Co3PtSi8 (Pm-3m) / DFT-LDA (remark: doubtful) / excess enthalpy over a mechanical mixture of Fm$\bar{3}$m CoSi$_{2}$ and Fm$\bar{3}$m PtSi$_{2}$: 6.468 meV/atom